When RuGe2 [C2/m] (at 15 GPa) is calculated with r2SCAN meta-GGA (remark: doubtful: the average over energy may be far from the value at the Fermi level itself, and can even change the other way), the average DOS within approximately ±0.2 eV of the Fermi level is 0.159 states/eV per atom.
We ran HISS on ZrY4 [I4/m] and found that its average DOS within approximately ±0.2 eV of the Fermi level is 1.094 states/eV per atom.
We ran DFT (PBEsol) on ZnAgAu2 [P4/mmm] (at p = 12 GPa) and found that its average DOS within approximately ±0.2 eV of the Fermi level is 0.260 states/eV per atom and its Fermi-surface average of vF is 12.06 10⁵ m/s.
We ran HSE06 hybrid DFT on Ni2Co5Mn [I4/mmm] and found that its average DOS within approximately ±0.2 eV of the Fermi level is 0.263 states/eV per atom, its spin polarization ratio near the Fermi energy is -8.84 % and its largest local magnetic moment (spin contribution) is 3.848 Bohr magnetons.
When NbZrCGe [P-6m2] is calculated with r2SCAN+SOC, the average DOS within approximately ±0.2 eV of the Fermi level is 0.530 states/eV per atom.
We ran DFT-LDA on ZnPdY [Cmcm] and found that its average DOS within approximately ±0.2 eV of the Fermi level is 0.571 states/eV per atom.
We ran HSE06 hybrid DFT on RuMn4Ta [F-43m] (ε_biax = +1% in the (111) plane) and found that its average DOS within approximately ±0.2 eV of the Fermi level is 0.476 states/eV per atom, its E_strained − E_unstrained is 3.663 meV/atom and its mean in-plane stress σ∥ (positive = tensile) is 4.919 GPa.
When MoNbS3Se [P3m1] (+1.5% [11-20] uniaxial strain, lateral dimensions fixed) is calculated with rev-vdW-DF2, the average DOS within approximately ±0.2 eV of the Fermi level is 0.509 states/eV per atom, the E_strained − E_unstrained is 2.409 meV/atom and the σ_uniaxial (tensile > 0) is 2.573 GPa.
We ran WC on CrAu2O2 [P-3m1] (ε_biax = +1% in the (0001) plane) (remark: doubtful) and found that its average DOS within approximately ±0.2 eV of the Fermi level is 0.457 states/eV per atom.
We ran r2SCAN meta-GGA on Mo2VTa [Cmmm] and found that its average DOS within approximately ±0.2 eV of the Fermi level is 0.756 states/eV per atom, its Fermi-surface average of vF is 5.361 10⁵ m/s, its direction-averaged Drude plasma frequency is 7.167 eV and its directionally averaged resistivity–mean free path product is 6.555 10⁻¹⁶ Ω m².
When Ni2TiSi2 [I4/mmm] is calculated with r2SCAN+SOC, the average DOS within approximately ±0.2 eV of the Fermi level is 0.724 states/eV per atom.
When AlPdCuZr [F-43m] is calculated with DFT-LDA, the average DOS within approximately ±0.2 eV of the Fermi level is 0.397 states/eV per atom and the Fermi-surface average of vF is 4.316 10⁵ m/s.
When MoHfTa2P4 [Pmm2] is calculated with rMS-RPBEl, the average DOS within approximately ±0.2 eV of the Fermi level is 0.224 states/eV per atom.
When VSiO2 [R-3m] is calculated with r2SCAN+rVV10, the average DOS within approximately ±0.2 eV of the Fermi level is 0.606 states/eV per atom and the Fermi-surface average of vF is 3.928 10⁵ m/s.
We ran HSE06 hybrid DFT on Ga3Sc [Fm-3m] and found that its average DOS within approximately ±0.2 eV of the Fermi level is 0.534 states/eV per atom and its Fermi-surface average of vF is 8.567 10⁵ m/s.
When C11b PdTi2 (uniaxial strain ε = -2.25% along [100]) is calculated with r2SCAN+SOC, the average DOS within approximately ±0.2 eV of the Fermi level is 0.622 states/eV per atom, the Fermi-surface average of vF is 4.215 10⁵ m/s, the E_strained − E_unstrained is 4.153 meV/atom and the σ_uniaxial (tensile > 0) is -3.465 GPa.